Task: estimate the LDA result for Ba2Sr2Se3Te in I4/mmm, tetragonal (remark: doubtful: it includes the strain energy of another functional's geometry).
Answer: E_mix (ref. Ba4Se3Te and Sr4Se3Te, both I4/mmm) 39.97 meV per atom